compound, symmetry, case, method, result
ordered In₂S₁.₅Se₁.₅, No. 6, -, r2SCAN+D3(BJ)-ATM+SOC, orientationally averaged effective hole mass (harmonic average) 0.659 m_0
Ca2Mg10AlIn2Ga, C2, -, GGA-PBEsol, volume 23.1 Å³/atom
ZrNb₂Mo (110) surface, No. 123, 9.1-Å-thick slab, GGA-PBEsol, surface energy σ 2.16 J m⁻²
HfTaCN, No. 156, "carbon-site oxygen (OC), sublattice concentration 1/9", r2SCAN meta-GGA, substitutional energy -2.44 eV